Within DFT (LDA), the (110) face of NbNiSi in F-43m, no. 216 (9.8 Å film) is found to have a mean nearest-neighbour distance of 2.353 Å, a film thickness measured between the outermost atomic centers of 8.078 Å and a minimum distance between any two atoms of 2.283 Å.